Relaxed structures from a DFT study of the reaction Si-C + HBr → Si-Br + H-C of one molecule with one Si-C bond in amorphous silicon oxycarbide with 9% C and no H (modelled as Si42C10O64)

They can include metastable forms, forms that only their symmetry keeps from distorting, and reference structures, such as a clean host or a free molecule. Many lattices were held, and may come from another functional. Learned potentials proposed many of the starting structures, and made any amorphous part.

A cell of the film with the gas or its products, at a minimum along the reaction's path (1 Br, 10 C, 1 H, 64 O and 42 Si atoms), relaxed in r2SCAN+rVV10:
118
Lattice="11.5211 0.0333 0.2848 0.0338 11.5168 0.5109 0.2905 0.5199 11.7174" pbc="T T T"
O 0.439 8.749 0.492
Si 11.088 0.783 0.591
Si 7.907 7.36 0.679
O 4.893 2.61 0.84
C 4.356 5.461 0.893
O 9.761 1.357 1.348
O 1.646 4.454 1.431
Si 0.435 3.332 1.503
O 7.023 4.432 1.531
O 11.354 6.442 1.53
O 2.723 1.229 1.581
O 6.629 7.017 1.628
Si 9.984 5.574 1.663
O 8.671 8.395 1.7
Si 5.928 5.616 1.909
O 10.489 4.078 1.993
Si 0.572 9.264 2.009
Si 4.001 2.109 2.091
C 0.269 11.099 2.14
Si 2.985 5.098 2.152
O 7.425 1.413 2.338
Si 1.492 0.633 2.508
O 2.015 8.845 2.583
Si 8.933 1.036 2.674
O 4.889 1.08 2.975
O 9.259 6.211 2.961
C 0.764 2.292 3.07
O 2.63 6.415 3.08
Si 9.183 7.841 3.147
C 3.596 3.621 3.162
Si 6.333 1.545 3.509
O 5.584 5.522 3.487
C 10.757 8.664 3.605
O 9.07 10.967 3.565
Si 2.487 7.887 3.798
Si 10.58 10.471 3.815
O 9.552 1.721 4.008
O 6.301 3.075 3.956
Si 2.103 3.161 4.091
Si 5.105 4.119 4.159
O 2.178 11.186 4.176
O 8.123 8.001 4.344
O 3.912 8.518 4.296
Si 10.904 2.35 4.615
O 6.825 0.68 4.744
O 1.416 4.524 4.678
O 10.444 3.842 5.086
O 11.296 10.814 5.248
O 2.572 2.162 5.296
Si 11.19 7.984 5.324
C 1.412 8.41 5.341
Si 1.346 10.327 5.304
O 11.026 6.368 5.405
Si 11.516 4.87 5.703
O 3.576 6.431 5.706
O 5.875 7.618 5.684
Si 4.314 7.903 5.739
Si 7.35 8.202 5.719
O 5.039 4.273 5.764
O 11.575 1.706 5.984
O 7.28 9.78 5.997
Si 1.557 1.339 6.258
O 4.891 10.873 6.362
Si 6.491 11.122 6.357
O 10.299 8.568 6.597
Si 4.159 5.248 6.667
C 1.911 11.043 6.876
O 0.266 4.535 6.991
O 8.047 7.472 6.987
O 2.945 4.387 7.241
Si 1.831 8.044 7.2
C 3.635 8.597 7.378
Si 3.668 10.523 7.378
O 1.855 1.756 7.803
O 4.978 6.052 7.811
O 1.617 6.552 7.815
Si 9.227 8.231 7.778
O 7.051 11.67 7.764
Si 1.558 4.921 7.886
O 0.825 8.949 8.176
O 8.62 9.634 8.45
Si 0.884 10.559 8.376
Si 4.594 7.46 8.546
O 3.954 11.519 8.688
O 11.07 11.523 8.783
Si 2.644 0.776 8.872
O 9.766 7.291 8.976
O 5.914 8.29 8.994
Si 7.784 10.979 9.008
O 8.735 0.51 9.223
O 1.559 4.195 9.317
Si 10.298 0.892 9.447
O 10.457 2.511 9.399
O 1.728 10.997 9.715
H 9.328 9.442 9.799
O 10.664 5.043 9.944
O 3.879 6.937 9.905
O 2.842 1.773 10.108
O 6.623 10.545 10.069
Si 10.331 6.582 10.339
O 0.301 7.158 10.426
Si 6.187 9.029 10.419
Si 2.218 3.262 10.476
Si 10.542 3.584 10.64
O 3.612 4.089 10.806
O 10.926 0.601 10.925
O 6.508 4.7 10.89
O 7.51 8.385 11.037
Br 10.16 9.571 10.97
O 9.02 3.661 11.34
O 4.917 8.743 11.408
C 0.608 2.985 11.536
Si 4.038 7.341 11.477
Si 5.003 4.441 11.598
Si 7.972 4.851 11.736
C 9.176 6.381 11.843
Si 0.929 7.701 11.805
O 2.512 7.533 11.938

A cell of the film with the gas or its products, at a minimum along the reaction's path (1 Br, 10 C, 1 H, 64 O and 42 Si atoms), relaxed in r2SCAN+rVV10:
118
Lattice="11.5211 0.0333 0.2848 0.0338 11.5168 0.5109 0.2905 0.5199 11.7174" pbc="T T T"
O 0.413 8.778 0.398
Si 11.104 0.723 0.566
O 4.93 2.623 0.796
C 4.351 5.494 0.76
O 6.666 7.017 1.175
Si 7.293 8.493 1.172
O 9.798 1.35 1.319
O 7.035 4.437 1.341
O 1.628 4.466 1.408
O 11.237 6.462 1.418
Si 0.4 3.357 1.466
Si 9.87 5.592 1.484
O 2.762 1.246 1.558
Si 5.978 5.656 1.68
O 10.45 4.133 1.935
Si 0.547 9.246 1.943
Si 4.04 2.136 2.052
Si 2.999 5.119 2.069
C 0.302 11.085 2.127
O 7.47 1.435 2.286
Si 1.525 0.643 2.475
O 1.978 8.805 2.538
O 9.024 6.391 2.609
O 7.859 8.802 2.633
Si 8.975 1.075 2.659
O 4.931 1.122 2.949
C 0.792 2.312 3.032
O 2.705 6.432 3.03
C 3.653 3.671 3.096
O 5.694 5.604 3.278
Si 9.052 7.862 3.308
Si 6.381 1.601 3.457
C 10.708 8.657 3.566
O 9.126 11.027 3.597
O 6.364 3.148 3.847
Si 2.505 7.889 3.767
Si 10.615 10.474 3.804
O 9.582 1.797 3.977
Si 2.16 3.194 4.03
Si 5.198 4.231 4.029
O 2.217 11.196 4.141
O 3.916 8.563 4.27
Si 10.954 2.363 4.6
O 1.49 4.567 4.602
O 6.882 0.753 4.698
O 8.461 7.564 4.772
O 10.525 3.853 5.097
O 2.609 2.196 5.249
O 11.35 10.782 5.234
Si 11.187 7.985 5.333
C 1.446 8.403 5.325
Si 1.408 10.319 5.274
O 11.086 6.363 5.396
O 5.948 7.664 5.534
O 5.19 4.437 5.634
Si 11.615 4.881 5.679
O 3.652 6.499 5.725
Si 4.395 7.968 5.705
Si 7.423 8.174 5.816
O 7.403 9.787 5.791
O 11.621 1.672 5.951
Si 1.617 1.343 6.211
Si 6.656 11.131 6.277
O 5.051 10.879 6.381
Si 4.336 5.333 6.642
O 10.284 8.54 6.609
C 1.995 11.044 6.841
O 0.449 4.501 6.936
Si 1.955 8.026 7.186
O 3.166 4.43 7.255
O 7.891 7.634 7.254
C 3.794 8.631 7.393
Si 3.784 10.553 7.354
O 7.345 11.648 7.633
O 1.906 1.757 7.76
Si 1.727 4.904 7.845
O 5.2 6.142 7.767
O 1.724 6.535 7.788
Si 9.253 8.275 7.854
O 0.943 8.918 8.158
Si 0.973 10.523 8.344
Si 4.764 7.474 8.621
O 8.793 9.645 8.588
O 4.026 11.566 8.656
Si 2.693 0.782 8.832
O 11.083 11.337 8.841
O 9.818 7.187 8.88
Si 7.867 10.926 8.976
O 8.748 0.43 9.326
O 1.655 4.148 9.252
O 10.579 2.348 9.369
Si 10.328 0.746 9.478
O 6.001 8.17 9.482
O 1.808 10.987 9.676
O 10.796 4.908 9.823
O 3.815 6.846 9.786
O 6.477 10.585 9.759
O 2.865 1.741 10.096
Si 10.372 6.429 10.179
Si 2.231 3.225 10.449
Si 10.591 3.475 10.559
O 11.696 7.303 10.597
Si 5.834 9.385 10.633
O 6.495 4.586 10.744
O 3.606 4.052 10.795
O 9.032 3.508 11.183
O 4.389 8.898 11.246
Si 3.874 7.322 11.343
C 0.611 2.945 11.496
Si 5.014 4.423 11.516
Si 7.979 4.716 11.548
O 10.957 11.926 11.473
C 9.193 6.151 11.566
H 8.598 7.045 11.683
Si 0.814 7.726 11.71
Br 9.375 9.368 11.653
O 2.357 7.36 11.843
O 6.49 9.845 12.086

A cell of the film with the gas or its products, at a minimum along the reaction's path (1 Br, 10 C, 1 H, 64 O and 42 Si atoms), relaxed in r2SCAN+rVV10:
118
Lattice="11.5211 0.0333 0.2848 0.0338 11.5168 0.5109 0.2905 0.5199 11.7174" pbc="T T T"
O 2.27 7.059 0.389
O 0.547 8.829 0.415
Si 11.056 0.811 0.559
O 4.823 2.609 0.819
Si 7.719 7.377 0.848
C 4.328 5.48 0.922
O 11.253 6.454 1.196
O 9.731 1.387 1.327
Si 0.406 3.375 1.514
O 1.604 4.508 1.464
O 2.689 1.278 1.559
Si 9.94 5.615 1.643
O 6.853 4.348 1.653
O 8.592 8.456 1.708
O 6.491 7.057 1.85
Si 0.634 9.328 1.937
O 10.473 4.137 2.009
Si 5.837 5.605 2.014
Si 3.971 2.126 2.097
C 0.285 11.154 2.094
Si 2.953 5.138 2.172
O 7.404 1.438 2.335
Si 1.476 0.68 2.495
O 2.069 8.927 2.566
Si 8.916 1.062 2.664
O 4.867 1.086 2.961
O 9.379 6.305 2.989
C 0.733 2.324 3.07
O 2.615 6.457 3.106
Si 9.212 7.928 3.125
C 3.566 3.634 3.172
Si 6.312 1.531 3.514
C 10.817 8.72 3.505
O 9.096 10.994 3.543
O 5.502 5.507 3.59
Si 2.53 7.953 3.774
Si 10.62 10.52 3.756
O 9.524 1.761 3.996
O 6.255 3.038 4.028
Si 2.069 3.189 4.09
O 2.209 11.246 4.149
Si 5.058 4.081 4.222
O 8.154 8.062 4.326
O 3.974 8.514 4.297
Si 10.874 2.387 4.614
O 6.841 0.635 4.709
O 1.391 4.557 4.677
O 10.415 3.889 5.069
Si 11.236 8.044 5.215
O 11.341 10.893 5.178
O 2.542 2.203 5.302
C 1.448 8.467 5.289
Si 1.373 10.384 5.269
O 11.048 6.436 5.393
Si 11.486 4.921 5.684
O 3.584 6.43 5.73
O 5.913 7.531 5.697
Si 4.359 7.883 5.739
Si 7.366 8.183 5.704
O 5.018 4.235 5.829
O 11.545 1.748 5.988
O 7.202 9.743 6.002
Si 1.531 1.375 6.258
O 10.282 8.758 6.348
O 4.9 10.949 6.403
Si 6.511 11.127 6.374
Si 4.147 5.245 6.699
O 8.138 7.486 6.943
C 1.913 11.084 6.86
O 0.218 4.561 6.977
Si 1.852 8.075 7.131
O 2.918 4.377 7.235
C 3.654 8.616 7.369
Si 3.672 10.564 7.387
Si 9.353 8.322 7.604
O 1.589 6.568 7.725
O 7.158 11.654 7.749
O 1.821 1.779 7.809
Si 1.536 4.929 7.839
O 4.925 6.038 7.874
O 0.823 8.985 8.091
Si 0.878 10.593 8.349
O 10.215 7.205 8.439
O 8.742 9.626 8.377
Si 4.563 7.467 8.582
O 3.939 11.558 8.707
O 11.076 11.568 8.805
Si 2.617 0.803 8.879
O 5.913 8.246 9.024
Si 7.894 10.907 8.978
O 8.769 0.463 9.268
O 1.486 4.229 9.287
Si 10.298 0.94 9.472
O 10.437 2.584 9.482
O 1.723 10.999 9.697
Si 10.907 6.921 9.864
O 3.825 6.991 9.95
O 6.688 10.502 10.007
O 2.781 1.813 10.112
O 10.684 5.31 10.121
O 0.872 7.183 10.191
Si 6.17 9.039 10.422
Si 2.161 3.31 10.463
Si 10.525 3.741 10.674
O 3.542 4.147 10.804
Br 10.177 8.929 10.752
O 10.885 0.523 10.936
O 6.444 4.682 10.936
H 9.235 6.559 11.115
O 7.4 8.373 11.174
O 8.99 3.763 11.338
O 4.874 8.813 11.399
C 0.561 3.047 11.53
Si 4.038 7.39 11.521
Si 4.931 4.461 11.618
Si 1.025 7.787 11.704
Si 7.839 4.81 11.866
C 8.867 6.334 12.107

A cell of the film after the reaction (1 Br, 10 C, 1 H, 64 O and 42 Si atoms), relaxed in r2SCAN+rVV10:
118
Lattice="11.5211 0.0333 0.2848 0.0338 11.5168 0.5109 0.2905 0.5199 11.7174" pbc="T T T"
O 2.269 7.057 0.383
O 0.542 8.826 0.413
Si 11.053 0.81 0.561
O 4.83 2.606 0.83
Si 7.726 7.365 0.832
C 4.329 5.477 0.919
O 11.256 6.452 1.202
O 9.726 1.385 1.327
Si 0.41 3.372 1.515
O 1.608 4.504 1.46
O 2.697 1.274 1.568
O 6.855 4.352 1.651
Si 9.945 5.61 1.65
O 8.594 8.451 1.691
O 6.497 7.057 1.838
Si 0.628 9.327 1.934
O 10.479 4.133 2.018
Si 5.838 5.609 2.009
Si 3.976 2.127 2.108
C 0.283 11.154 2.095
Si 2.954 5.137 2.17
O 7.4 1.429 2.351
Si 1.478 0.677 2.496
O 2.063 8.925 2.562
Si 8.915 1.058 2.667
O 4.868 1.096 2.986
O 9.377 6.306 2.99
C 0.737 2.322 3.071
O 2.611 6.456 3.101
Si 9.206 7.93 3.115
C 3.568 3.638 3.176
Si 6.314 1.548 3.533
C 10.812 8.718 3.502
O 9.093 10.99 3.543
O 5.497 5.524 3.584
Si 2.522 7.952 3.769
Si 10.617 10.518 3.757
O 9.528 1.756 3.997
O 6.265 3.066 4.012
Si 2.071 3.19 4.092
O 2.205 11.24 4.15
Si 5.06 4.097 4.22
O 8.143 8.07 4.31
O 3.964 8.52 4.291
Si 10.876 2.384 4.614
O 1.391 4.559 4.676
O 6.832 0.685 4.758
O 10.417 3.885 5.07
Si 11.229 8.04 5.213
O 11.334 10.89 5.18
O 2.542 2.204 5.305
C 1.441 8.462 5.286
Si 1.367 10.38 5.269
O 11.042 6.432 5.397
Si 11.486 4.918 5.686
O 3.589 6.434 5.726
O 5.907 7.572 5.697
Si 4.35 7.895 5.736
Si 7.366 8.21 5.692
O 5.027 4.246 5.827
O 11.545 1.744 5.989
O 7.233 9.777 5.975
Si 1.531 1.372 6.258
O 10.281 8.757 6.349
O 4.899 10.928 6.396
Si 6.508 11.135 6.385
Si 4.155 5.254 6.698
O 8.128 7.503 6.931
C 1.91 11.081 6.858
O 0.225 4.551 6.976
Si 1.843 8.071 7.128
O 2.928 4.384 7.237
C 3.639 8.616 7.365
Si 3.667 10.559 7.383
Si 9.345 8.325 7.603
O 1.583 6.564 7.725
O 1.824 1.774 7.809
Si 1.541 4.925 7.84
O 7.125 11.639 7.781
O 4.933 6.053 7.869
O 0.814 8.982 8.088
Si 0.876 10.589 8.348
O 10.198 7.201 8.439
O 8.736 9.628 8.378
Si 4.558 7.479 8.576
O 3.94 11.553 8.701
O 11.078 11.565 8.805
Si 2.619 0.796 8.877
O 5.895 8.285 9.01
Si 7.893 10.904 8.996
O 8.772 0.47 9.265
O 1.495 4.222 9.286
Si 10.302 0.939 9.471
O 10.445 2.582 9.479
O 1.724 10.993 9.695
Si 10.9 6.918 9.859
O 3.83 6.995 9.946
O 2.782 1.804 10.113
O 10.688 5.304 10.109
O 6.716 10.498 10.058
O 0.862 7.182 10.191
Si 6.172 9.033 10.429
Si 2.165 3.302 10.464
Si 10.53 3.738 10.67
Br 10.171 8.93 10.749
O 3.549 4.136 10.807
O 10.885 0.522 10.937
O 6.448 4.673 10.937
H 9.257 6.543 11.121
O 7.394 8.312 11.145
O 8.995 3.758 11.335
O 4.88 8.809 11.409
C 0.562 3.045 11.53
Si 4.04 7.387 11.52
Si 4.937 4.454 11.622
Si 1.022 7.784 11.704
Si 7.844 4.805 11.866
C 8.88 6.323 12.11

A cell of the film with the gas or its products, at a minimum along the reaction's path (1 Br, 10 C, 1 H, 64 O and 42 Si atoms), relaxed in r2SCAN+rVV10:
118
Lattice="12.1767 0.158 0.2167 0.1586 11.6059 -0.4266 0.2166 -0.4225 12.1184" pbc="T T T"
Si 0.797 10.398 -0.229
O 0.737 0.397 0.038
Si 2.36 3.989 0.187
O 7.165 9.45 0.227
Si 4.456 5.957 0.333
C 3.701 2.733 0.614
C 4.881 7.78 0.577
Si 3.089 8.533 0.701
Si 11.916 4.77 0.897
Si 5.431 3.231 0.987
O 3.457 0.078 1.072
O 6.429 1.923 1.112
O 10.733 5.836 1.079
C 11.376 2.988 1.188
C 1.67 7.387 1.169
Si 9.428 2.807 1.283
O 0.513 10.035 1.324
C 8.319 4.439 1.449
C 1.273 4.471 1.741
Si 7.695 9.828 1.682
O 7.549 11.393 1.731
Si 3.135 1.472 1.842
O 3.784 5.688 1.879
O 3.138 9.574 1.945
Si 0.551 8.587 2.044
Si 9.528 5.602 2.083
O 9.243 9.612 2.075
O 1.571 1.678 2.248
Si 2.206 5.992 2.338
O 11.271 8.075 2.288
Si 7.273 1.336 2.406
Si 0.509 2.902 2.449
Si 5.725 7.687 2.353
O 8.762 1.985 2.545
O 5.684 3.822 2.512
O 8.919 7.024 2.475
O 6.38 6.245 2.63
O 6.885 8.794 2.615
Si 6.986 4.74 2.781
Si 9.798 8.327 2.847
O 5.232 10.784 3.048
O 3.929 1.495 3.252
Si 4.053 9.684 3.255
O 10.182 4.861 3.386
O 4.623 8.17 3.469
O 0.921 8.808 3.609
O 6.479 1.441 3.832
O 1.99 6.486 3.903
Si 5.071 0.698 4.082
O 12.194 3.032 4.219
O 7.695 4.5 4.232
O 3.148 10.252 4.435
O 9.768 8.396 4.456
Si 9.255 4.569 4.701
Si 1.11 7.638 4.716
O 9.812 3.189 5.345
O 11.875 7.091 5.324
Br 3.912 4.07 5.505
Si 11.405 2.93 5.64
O 9.501 5.889 5.602
Si 10.282 7.321 5.554
Si 3.464 11.344 5.593
O 4.692 0.506 5.661
O 2.134 0.845 6.008
O 1.684 8.383 6.054
O 11.744 1.537 6.414
H 3.184 4.065 6.736
O 11.789 4.096 6.71
O 3.329 10.406 6.924
Si 0.865 0.825 7.018
O 9.934 7.979 6.969
O 0.792 10.852 7.005
Si 1.887 9.621 7.113
O 1.328 1.788 8.247
Si 11.136 4.492 8.154
O 9.586 3.972 8.304
O 11.283 6.097 8.258
Si 10.319 7.381 8.408
O 1.838 9.001 8.597
O 2.364 4.289 8.84
O 11.023 8.649 9.117
O 7.039 3.298 9.182
O 4.952 4.877 9.227
O 9.02 6.841 9.218
Si 1.319 3.065 9.28
O 11.988 3.81 9.342
O 3.347 6.92 9.272
Si 8.653 3.219 9.403
O 9.129 1.666 9.508
Si 3.428 5.3 9.604
Si 2.301 8.077 9.823
O 4.643 2.416 10.014
Si 5.698 3.674 10.036
O 9.872 10.893 10.134
O 6.867 7.796 10.278
Si 10.558 9.45 10.439
O 1.133 7.116 10.451
O 3.602 0.095 10.636
Si 8.407 7.358 10.619
Si 9.88 0.888 10.713
O 11.463 1.261 10.713
O 8.852 3.93 10.845
Si 3.548 1.679 10.98
C 1.802 2.415 10.967
O 9.485 8.465 11.146
O 5.293 9.766 11.056
C 2.653 9.157 11.331
O 11.876 9.664 11.312
Si 3.89 10.517 11.312
O 0.5 4.888 11.422
C 3.167 5.152 11.425
Si 6.103 8.462 11.551
Si 0.357 1.419 11.688
Si 1.562 6.111 11.66
O 8.228 6.23 11.774
C 6.048 4.213 11.851
Si 7.898 4.641 11.969
O 9.275 1.435 12.118

A cell of the film after the reaction (1 Br, 10 C, 1 H, 64 O and 42 Si atoms), relaxed in r2SCAN+rVV10:
118
Lattice="12.1767 0.158 0.2167 0.1586 11.6059 -0.4266 0.2166 -0.4225 12.1184" pbc="T T T"
Si 0.822 10.464 -0.35
Si 2.372 3.923 0.019
C 3.786 2.734 0.339
Si 4.451 5.99 0.311
O 7.263 9.221 0.271
C 4.846 7.79 0.586
Si 3.063 8.538 0.636
Si 5.49 3.326 0.882
Si 11.919 4.778 0.854
O 3.449 0.076 1.011
O 6.441 1.997 1.031
O 10.795 5.883 1.13
C 1.639 7.391 1.09
C 11.311 3.011 1.175
O 0.526 10.064 1.191
Si 9.382 2.839 1.254
C 8.347 4.499 1.462
O 7.39 11.394 1.508
C 1.306 4.438 1.636
Si 3.163 1.524 1.653
Si 7.635 9.844 1.691
O 3.774 5.693 1.845
Si 0.528 8.623 1.934
O 3.062 9.592 1.865
O 1.606 1.718 2.105
Si 9.553 5.671 2.092
O 11.212 8.207 2.162
O 9.165 9.745 2.168
Si 7.237 1.331 2.304
Si 2.183 5.978 2.251
Si 0.517 2.906 2.375
O 5.686 3.879 2.433
O 8.905 7.105 2.401
Si 5.66 7.736 2.389
O 8.733 1.949 2.479
O 6.353 6.314 2.691
O 6.791 8.877 2.67
Si 6.972 4.802 2.763
Si 9.771 8.409 2.807
O 5.121 10.844 2.955
O 3.962 1.636 3.063
Si 3.942 9.753 3.189
O 10.18 4.974 3.423
O 4.517 8.244 3.458
O 0.893 8.799 3.507
O 6.466 1.416 3.741
O 1.944 6.459 3.822
Si 5.006 0.765 3.952
O 12.197 3.016 4.141
O 7.673 4.535 4.216
O 3.007 10.397 4.309
O 9.76 8.426 4.41
Si 1.075 7.633 4.62
Si 9.226 4.63 4.703
O 9.8 3.238 5.298
O 11.839 7.106 5.253
O 4.575 0.625 5.521
Si 10.254 7.361 5.517
Si 3.37 11.438 5.505
Si 11.39 2.944 5.561
O 9.45 5.941 5.625
O 1.665 8.391 5.944
O 2.045 0.939 6.022
O 11.647 1.519 6.305
O 11.836 4.115 6.61
O 3.301 10.42 6.782
O 9.9 8.079 6.901
O 0.757 10.841 6.943
Si 0.735 0.835 6.98
Si 1.877 9.621 7.01
Si 11.184 4.629 8.016
O 11.342 6.237 8.069
O 0.991 1.827 8.229
O 9.647 4.126 8.183
Si 10.349 7.486 8.324
Br 3.942 1.86 8.448
O 1.905 8.964 8.483
O 2.237 4.365 8.824
O 7.232 3.805 9.04
O 11.042 8.772 9.005
Si 1.183 3.135 9.213
O 3.415 6.874 9.231
O 9.107 6.907 9.191
Si 8.773 3.422 9.34
O 11.91 3.993 9.296
O 4.868 4.628 9.263
O 9.079 1.82 9.429
Si 3.399 5.244 9.574
Si 2.356 8.055 9.728
O 9.787 10.982 10.018
Si 5.995 3.797 10.079
O 6.901 7.723 10.281
Si 10.56 9.578 10.318
O 1.168 7.123 10.368
O 5.875 2.17 10.453
O 3.953 0.011 10.605
Si 9.765 0.98 10.637
H 2.163 1.575 10.646
Si 8.489 7.42 10.598
O 11.351 1.292 10.674
Si 4.388 1.555 10.671
C 1.571 2.466 10.908
O 8.961 3.993 10.855
O 9.523 8.59 11.061
C 2.691 9.174 11.229
O 5.416 9.725 11.165
O 11.897 9.791 11.164
Si 3.997 10.463 11.303
O 0.466 4.903 11.369
C 3.158 5.144 11.386
Si 1.551 6.108 11.588
Si 6.156 8.365 11.582
O 8.426 6.295 11.762
Si 12.381 1.617 11.882
C 6.138 4.407 11.867
Si 8.008 4.742 11.974
O 0.954 0.048 12.054
O 9.194 1.509 12.062

A cell of the film with the gas or its products, at a minimum along the reaction's path (1 Br, 10 C, 1 H, 64 O and 42 Si atoms), relaxed in r2SCAN+rVV10:
118
Lattice="11.4653 -0.0098 0.0348 -0.0104 11.7536 -0.1837 0.0364 -0.1831 11.8966" pbc="T T T"
Si 11.296 8.892 -0.059
Si 0.893 6.282 -0.03
O 1.101 7.889 -0.003
Si 8.154 8.613 0.156
O 3.357 0.611 0.316
Si 5.334 9.484 0.293
Si 2.582 3.982 0.373
O 0.247 10.332 0.475
Si 5.602 3.962 0.637
O 9.284 5.439 0.564
O 1.165 3.357 0.873
Si 8.741 3.97 0.986
C 9.82 8.275 0.994
O 3.939 9.254 1.139
C 6.939 9.517 1.252
C 3.928 3.953 1.633
Si 10.011 6.486 1.574
C 7.905 1.167 1.71
C 0.298 5.901 1.706
C 7.057 4.094 1.821
Si 3.16 0.221 1.897
Si 0.194 3.98 2.038
O 4.148 6.804 1.976
Si 0.396 10.893 1.968
Si 7.518 11.185 2.045
O 11.199 0.598 2.068
C 9.969 3.254 2.155
O 9.104 10.821 2.241
O 1.979 10.994 2.211
O 4.579 11.438 2.237
Si 9.823 1.385 2.402
O 6.819 6.877 2.525
Si 3.775 8.312 2.454
Si 9.658 9.322 2.56
O 2.871 1.579 2.673
Si 6.994 2.487 2.775
Si 3.922 5.422 2.792
Si 6.89 8.471 2.771
O 2.176 8.135 2.898
O 11.163 9.791 3.043
Si 3.939 2.71 3.068
O 9.376 6.227 3.064
O 5.459 2.138 3.223
Si 6.763 5.386 3.169
Si 1.256 6.742 3.159
O 0.859 3.575 3.485
O 8.408 8.736 3.463
O 6.753 11.304 3.52
O 5.247 5.036 3.633
C 5.263 8.978 3.578
Si 5.193 10.809 3.595
Si 9.466 3.156 3.978
C 2.514 5.699 4.012
O 9.922 1.573 4.079
O 7.841 2.916 4.113
O 0.066 6.805 4.307
O 3.286 3.181 4.508
Si 10.106 6.032 4.515
Si 1.914 4.074 4.61
O 7.451 5.449 4.642
O 10.055 4.409 4.833
O 4.201 11.252 4.805
O 4.615 7.003 5.155
Si 5.512 8.302 5.277
Si 3.106 6.625 5.498
O 9.359 6.76 5.738
O 6.976 7.804 5.749
Si 7.779 6.407 5.9
O 2.176 7.926 5.913
O 1.169 4.122 6.067
Si 4.161 10.676 6.325
O 4.998 9.295 6.423
O 3.417 5.794 6.869
O 2.696 10.321 6.918
O 5.035 -0.012 7.312
O 7.535 5.619 7.274
Si 2.006 8.877 7.251
Si 0.932 4.478 7.64
O 0.488 9.195 7.723
O 1.286 6.026 8.07
O 10.87 4.561 8.23
Si 2.857 6.394 8.277
O 2.86 8.017 8.396
O 1.956 3.522 8.475
O 10.331 7.319 8.554
O 9.494 10.055 8.633
Si 5.816 0.068 8.697
O 6.648 1.447 8.725
Si 10.686 8.899 8.754
O 6.884 10.638 8.81
O 4.611 3.098 8.886
Si 7.499 5.362 8.867
Si 10.465 5.829 9.24
O 7.049 3.885 9.291
Si 3.264 3.803 9.397
O 3.492 5.444 9.417
O 6.405 6.41 9.45
Si 6.034 2.687 9.573
O 8.924 5.525 9.594
Si 8.278 10.538 9.662
O 4.577 0.226 9.761
Br 0.121 1.011 10.209
O 11.109 8.998 10.293
O 11.396 5.796 10.612
O 8.276 9.29 10.689
O 8.309 0.178 10.772
H 1.377 0.755 10.835
O 3.056 3.123 10.862
Si 6.12 6.61 11.029
O 5.273 7.998 11.186
Si 4.792 0.484 11.348
C 5.937 2.076 11.415
O 5.469 10.787 11.538
O 8.651 2.779 11.585
O 5.582 5.164 11.606
O 7.53 6.986 11.735
Si 7.753 1.407 11.76
O 2.344 5.343 11.789

A cell of the film with the gas or its products, at a minimum along the reaction's path (1 Br, 10 C, 1 H, 64 O and 42 Si atoms), relaxed in r2SCAN+rVV10:
118
Lattice="11.4653 -0.0098 0.0348 -0.0104 11.7536 -0.1837 0.0364 -0.1831 11.8966" pbc="T T T"
Si 8.17 8.558 0.1
Si 5.315 9.454 0.28
O 3.352 0.634 0.381
O 0.467 10.126 0.498
O 9.234 5.374 0.597
Si 5.582 3.903 0.695
O 1.133 3.064 0.96
Si 8.721 3.904 1.04
C 9.855 8.21 0.957
O 3.917 9.242 1.131
H 3.142 3.656 1.204
C 6.941 9.462 1.208
C 0.326 5.79 1.627
Si 10.009 6.421 1.569
C 7.882 1.116 1.736
C 4.02 3.888 1.799
O 11.17 0.475 1.928
C 7.047 4.012 1.878
O 4.094 6.758 1.929
Si 0.444 10.812 1.944
Si 3.184 0.238 1.96
Si 7.52 11.118 2.022
Si 0.216 3.884 2.055
C 9.982 3.17 2.163
O 9.11 10.761 2.181
O 4.615 11.412 2.233
O 1.995 11.023 2.289
Si 9.833 1.288 2.37
O 6.854 6.824 2.447
Si 3.745 8.272 2.418
Si 9.674 9.268 2.516
Si 6.894 8.416 2.728
O 2.941 1.558 2.812
Si 3.928 5.41 2.824
O 2.137 8.104 2.846
Si 7.01 2.418 2.862
O 11.163 9.751 3.026
Si 6.772 5.354 3.14
O 9.407 6.166 3.063
Si 1.261 6.69 3.12
Si 4.002 2.682 3.242
O 5.511 2.088 3.429
O 8.42 8.679 3.408
O 0.913 3.562 3.499
C 5.246 8.904 3.547
O 6.785 11.194 3.514
Si 5.212 10.746 3.579
O 5.265 5.134 3.687
O 10.003 1.463 4.045
Si 9.52 3.048 3.985
C 2.53 5.712 4.039
O 7.911 2.804 4.172
O 0.061 6.738 4.265
Si 10.116 5.941 4.52
O 3.289 3.191 4.648
O 7.519 5.37 4.576
Si 1.922 4.099 4.655
O 10.099 4.316 4.82
O 4.25 11.23 4.793
O 4.607 7.006 5.314
Si 5.535 8.281 5.261
Si 3.082 6.629 5.557
O 7.024 7.766 5.619
Si 7.751 6.338 5.841
O 9.357 6.619 5.772
O 2.15 7.932 5.953
O 1.111 4.256 6.074
Si 4.242 10.68 6.32
O 5.137 9.337 6.401
O 3.334 5.781 6.939
O 2.786 10.315 6.917
O 7.266 5.574 7.165
O 5.07 0.019 7.316
Si 2.048 8.909 7.279
Si 0.896 4.603 7.656
O 0.551 9.307 7.753
O 10.815 4.707 8.205
O 1.259 6.117 8.199
O 1.957 3.6 8.4
Si 2.849 6.425 8.36
O 10.259 7.491 8.387
O 2.907 8.052 8.426
Si 5.815 0.074 8.723
Si 10.71 9.012 8.734
O 9.549 10.2 8.664
O 6.649 1.451 8.769
Si 7.301 5.364 8.764
O 6.888 10.646 8.832
O 4.635 3.158 8.9
Si 10.275 6.015 9.1
O 7.056 3.878 9.312
O 8.735 5.714 9.344
Si 3.253 3.809 9.372
O 6.19 6.342 9.422
O 3.456 5.453 9.514
Si 6.031 2.689 9.613
Si 8.286 10.562 9.68
O 4.561 0.228 9.769
Br 0.049 1.742 10.243
O 11.146 9.022 10.275
O 10.896 6.149 10.6
O 2.946 2.913 10.728
O 8.315 9.27 10.653
O 8.303 0.168 10.82
O 1.32 4.668 11.003
Si 6.071 6.555 11.027
O 5.236 7.947 11.208
Si 1.426 3.068 11.285
Si 4.754 0.472 11.366
C 5.907 2.055 11.443
O 5.428 10.76 11.528
O 8.613 2.748 11.619
O 7.531 6.95 11.623
O 5.581 5.115 11.666
Si 0.633 5.952 11.673
O 1.184 7.484 11.737
Si 7.713 1.383 11.8
Si 11.419 8.582 11.781
